Simulation summary

1. Au2In in Cmc21, No. 36, cadmium-on-indium substitution, 1/12 substitution: DFT-PBEsol DOS within ~0.4 eV of EF 0.294 states/eV per atom
2. ScZn3InO6 in R3m, No. 160: DFT-HSE06 calculated maximum bandgap in the neighbourhood of the Fermi energy 3.054 eV, calculated E_LUMO − E_HOMO 3.054 eV
3. barium vanadium trisulfide in C2221, No. 20, (110) surface, d_slab = 11.4 Å: PBEsol+DMFT calculated band gap 0.00 eV
4. ordered In0.375Ga0.375Al0.25P in Pmm2, No. 25, neutral aluminum vacancy (site 1 of 2), 64-atom supercell, elemental reference states: MS0 (remark: doubtful: it includes the strain energy of another functional's geometry) formation energy E_f 5.83 eV
5. HgGaAlS3Se in P1, No. 1, neutral gallium vacancy, 35-atom supercell, elemental reference states: DFT (LDA) (remark: doubtful: it includes the strain energy of another functional's geometry) formation energy E_f 4.63 eV
6. ordered In0.875Ga0.125Se0.75S0.25 in Pm, No. 6, neutral indium vacancy (site 4 of 7), 32-atom supercell, elemental reference states: r²SCAN+D3(BJ) formation energy E_f 2.75 eV
7. iron trigallide in P42/mnm, No. 136, cobalt-on-iron substitution, 1/8 substitution: PBEsol+DMFT largest paramagnetic-state d-shell local moment at long times 0.296 μB, maximum short-time (τ = 0) d-shell moment 1.673 μB
8. Pb7S2Se3Te2 in P-1, No. 2, antimony-on-selenium substitution (site 1 of 2), 1/6 substitution: DFT-PBEsol substitutional energy 1.74 eV
9. SnSbSe3 in R-3, No. 148: r²SCAN0 (remark: doubtful: the run may have ended in a false, metastable or unconverged electronic or spin state) calculated band gap 0.23 eV
10. Na3Cu3P2Se2S6 in P1: PBEsol+D3 (remark: doubtful: it includes the strain energy of another functional's geometry) mixing energy relative to Na3Cu3P2S8 and Na3Cu3P2Se8 in the P1 structure -1.868 meV per atom
11. strontium trisulfide in Aea2, No. 41, (100) surface, d_slab = 13.5 Å: PET-OMat-S (machine-learned potential) surface formation energy 0.25 J m⁻²
12. ordered Mg0.25Cd0.125Zn0.625O in Pm, No. 6: DFT-r2SCAN directionally averaged hole effective mass (harmonic mean) 0.728 mₑ, mixing energy relative to Mg3Zn5O8 and Cd3Zn5O8 in the Pm structure 2.088 meV per atom